First-principles data

| Crystal | Symmetry | System | Method | Remark | Result |
|---|---|---|---|---|---|
| monoclinic HfO2 | P21/c | Ca on Hf's site next to N on O's site, charge +1, spin 1, on the O site with 3 Hf at a mean 2.08 Å, about C1 symmetry, nucleus: Hf with 7 O at 2.06 to 2.30 Å and 1 N at 2.93 Å, 2.93 Å from the atom with the most spin | PBEsol on HSE06 geometries | - | net spin on the atom (in its Voronoi cell) 0.009 electrons |
| 4H-silicon carbide | - | palladium substitutional on silicon (PdSi), 4H polytype, charge 0, spin 1, on the hexagonal site of Si, about Cs symmetry, nucleus: Si with 4 C at 1.85 to 1.90 Å, 3.11 Å from the atom with the most spin, mean of 2 alike | DD-PBE0 on HSE06 geometries | the ground state is unsure | net spin on the atom (in its Voronoi cell) 0.017 electrons |
| diamond cubic Si | Fd-3m | Se on Si's site next to Zn on Si's site, charge +1, spin 1/2, about Cs symmetry, nucleus: Si with 1 Zn at 2.33 Å and 3 Si at 2.33 to 2.34 Å, 4.0 Å from the atom with the most spin | HSE06 | probably depends on the cell's size | net spin on the atom (in its Voronoi cell) 0.005 electrons; net s spin on the atom (in its PAW sphere) -0.001 electrons; net p spin on the atom (in its PAW sphere) 0.001 electrons; net d spin on the atom (in its PAW sphere) 0.002 electrons |
| monoclinic ZrO2 | P21/c | Cl on O's site next to F on O's site, charge +1, spin 1/2, on the O site with 3 Zr at a mean 2.09 Å and the O site with 3 Zr at a mean 2.09 Å, about C1 symmetry, nucleus: Zr with 5 O at 2.11 to 2.21 Å, 1 F at 2.30 Å and 1 Cl at 2.45 Å, with the most spin | r2SCAN on HSE06 geometries | - | net spin on the atom (in its Voronoi cell) 0.412 electrons |